At the N12 level, Ti replacing Zr in Zr₄NbC₄ [I4/m] (site fraction 1/16) (remark: doubtful: it includes the strain energy of another functional's geometry) shows a ΔE_sub of 0.36 eV.
At the r2SCAN+rVV10 level, the (010) facet of V₂CuGa [P2₁/m] (d_slab = 6.2 Å) shows a surface energy γ of 2.39 J/m².
At the r2SCAN meta-GGA level, La3Ag3Zn8 [C2/m] shows a density of electronic states g(E) within roughly 0.4 eV on either side of the Fermi level of 0.534 states/eV per atom.
At the r2SCAN meta-GGA level, In substituting for Mg in CaMg2Pt [Pnma] (1 in 16) shows a density of electronic states g(E) within roughly 0.4 eV on either side of the Fermi level of 0.450 states/eV per atom.
At the PET-OMat-S (machine-learned potential) level, CoGa₂ [Cmcm] shows a Voigt–Reuss–Hill shear modulus of 55.23 GPa, a VRH-averaged elastic modulus E of 144.4 GPa, a ν_VRH of 0.307, a longitudinal wave velocity of the polycrystalline aggregate of 5.034 km s⁻¹, a polycrystalline transverse sound velocity of 2.655 km s⁻¹ and a Debye characteristic temperature from elastic data of 366.6 K.
According to PBEsol+DMFT, a neutral Hg vacancy in HgMnO3 [R-3] (40-atom cell) has a highest long-lived on-site d-electron moment in the paramagnetic (PM) phase of 2.900 μ_B and a largest instantaneous d-shell moment m_inst of 3.121 μ_B.
According to MACE-MPA-0 (machine-learned potential), TaRh₃ [R3̄m] has a Voigt–Reuss–Hill shear modulus of 151.0 GPa, a VRH-averaged elastic modulus E of 384.7 GPa, a single-crystal elastic constant C11 of 442.1 GPa, a single-crystal elastic constant C12 of 203.2 GPa, a single-crystal elastic constant C44 of 176.7 GPa and a ν_VRH of 0.273.
At the r2SCAN meta-GGA level, a neutral Nb vacancy defect (site 2 of 2) in YLuNb₂O₈ [P2] (calculated in a cell of 24 atoms) (remark: doubtful: a label or description may not fit the structure that was computed) shows an average outward displacement of the defect's nearest neighbors of 0.171 Å.
According to r2SCAN+rVV10, Sn₄PtS₃Se₇ [Cm] has an atomic volume of 24.6 Å³/atom.
According to DFT (PBEsol), Hf₂ZrCo₃ [P4/mmm] (remark: doubtful) has a net magnetic moment μ of 0.24 μ_B/atom.
According to DFT (PBEsol), As substituting for Te (site 1 of 2) in ScInTe2 [R3m] (1 in 14) has a ΔE_sub of 0.68 eV.
At the DFT (PBEsol) level, a neutral O interstitial in Ga7As5Sb2 [P1] (28-atom cell, from the pure elements) shows a defect formation enthalpy ΔH_f of -1.13 eV.
According to r2SCAN+rVV10, ZrTeSe₄ [C2/m] (remark: doubtful: it includes the strain energy of another functional's geometry) has a formation energy of -0.77 eV/atom.
At the WC level, Y2IrNi3 [R-3m] shows a density of electronic states g(E) within roughly 0.4 eV on either side of the Fermi level of 0.831 states/eV per atom.
According to HSE03, the (112̄0) facet of Ga₃Al₂N₂As₃ [R3m] (d_slab = 5.5 Å) has an electron affinity χ of 4.39 eV.
At the DFT (PBEsol) level, Cl replacing F (next to 1 Ga) in MgAg₂GaF₇ [Imma] (site fraction 1/28) shows a ΔE_sub of 1.28 eV.
According to r2SCAN-L, neutral antisite Al on the Ta sublattice in TaCuAl₆ [P4/mmm] (pure-element reservoirs, 32-atom supercell) (remark: doubtful: it includes the strain energy of another functional's geometry) has a defect formation enthalpy ΔH_f of 0.75 eV.
According to MACE-MPA-0 (machine-learned potential), the (010) facet of phosphorus pentabromide [Pbcm] (d_slab = 8.8 Å) has a surface energy γ of 0.03 J/m².
According to r2SCAN meta-GGA, Hg replacing Cd in ordered RbCd₀.₅Zn₀.₅F₃ [Fm3̄m] (site fraction 1/4) has an optical absorption threshold at 10 per micron of 5.171 eV, a power reflection coefficient at 589 nm of 4.701 %, a RI at 589 nm of 1.554, an optical constant k at λ = 589 nm of 0.000, a RI at 193 nm of 1.726 and an optical constant k at λ = 193 nm of 0.114.
According to MACE-MPA-0 (machine-learned potential), delafossite copper indium oxide has a single-crystal elastic constant C44 of 16.44 GPa, a ν_VRH of 0.366, a longitudinal wave velocity of the polycrystalline aggregate of 5.000 km s⁻¹, a polycrystalline transverse sound velocity of 2.300 km s⁻¹ and a Debye characteristic temperature from elastic data of 317.1 K.
According to DFT-LDA, a sheet of SiTe [C2] (2 layers) has an electron affinity χ of 3.78 eV.
According to HSE12, a (11-20) film of LaZrPd₂Sb₂ (~9 Å thick, indexed on the ordered crystal's axes, outermost La replaced by Gd) (remark: doubtful: this k-mesh is coarse for a metal) has a work function Φ of 4.08 eV.
According to HSE06 hybrid DFT, a neutral Po self-interstitial in zinc-blende beryllium polonide (32-atom simulation cell, Po-rich chemical potentials) (remark: doubtful: it includes the strain energy of another functional's geometry) has a defect formation enthalpy ΔH_f of 6.85 eV.
According to PET-OMat-S (machine-learned potential), Nb₈Ge [Fmmm] has a formation energy of -0.06 eV/atom.